Calculations on the point defect Pd<sub>Li</sub> in monoclinic LiMoO<sub>4</sub>Rb (space group Cc, #9) (1 out of 4) with GW (G0W0 from r²SCAN) (remark: doubtful) yield a computed width of the largest electronic gap close to E<sub>F</sub> of 3.264 eV.

With r2SCAN, we obtain for the (110) surface of Ti3Se4 (space group C2/m) (16.6 Å film) a surface energy of 0.8 J/m^2.

Calculations on tetragonal Hg<sub>2</sub>S<sub>4</sub>SnZn (space group P-42m, #111) with r²SCAN+rVV10 (remark: doubtful: it includes the strain energy of another functional's geometry) yield an enthalpy of formation of -0.4 eV atom⁻¹.

With HSE06, we obtain for tetragonal Pt<sub>3</sub>Zn<sub>2</sub> (space group P4/mmm, #123) (remark: doubtful: it includes the strain energy of another functional's geometry) an enthalpy of formation of -0.6 eV atom⁻¹.

Calculations on the trigonal AsO<sub>6</sub>SbSr(11-20) surface (space group P312, #149) (10.2 Å thick film) with HSEsol (remark: doubtful: it includes the strain energy of another functional's geometry) yield a surface energy of 1.2 J/m^2.

With vdW-DF-C09, we obtain for the monoclinic AgAl(100) surface (space group C2/m, #12) (4.1 Å thick film) a computed VBM–CBM gap of 0.0 eV.

With PBEsol, we obtain for the point defect V<sub>F</sub><sup>0</sup> (4-fold site) in monoclinic F<sub>3</sub>GeK (space group P2<sub>1</sub>/m, #11) (simulation box of 30 atoms) a computed width of the largest electronic gap close to E<sub>F</sub> of 2.124 eV and a computed highest occupied to lowest unoccupied eigenvalue gap of 0.697 eV.

Calculations on the rhombohedral PbSnTe<sub>2</sub>(11-20) surface (space group R3m, #160) (4.4 Å thick film) with HSE06 yield an electron affinity (EA) of 3.8 eV.

With HSE06, we obtain for tetragonal MoTa (space group P4mm, #99) a N(E) within ~0.4 eV of E<sub>F</sub> of 0.581 states/eV per atom.

With r2SCAN, we obtain for the point defect H<sub>i</sub><sup>0</sup> in monoclinic Na<sub>2</sub>NiO<sub>4</sub>Pb (space group P2/m, #10) (simulation box of 32 atoms) a displacement d<sub>max</sub> of the most displaced host atom of 0.326 Å.

Calculations on CsCrTe2 (space group R-3m) with LDA yield a maximum spin magnetic moment on a single atom of 3.622 Bohr magnetons.

Calculations on Y3Fe4Si4 (space group I-43m) with HISS yield a N(E) within ~0.4 eV of E<sub>F</sub> of 0.480 states/eV per atom.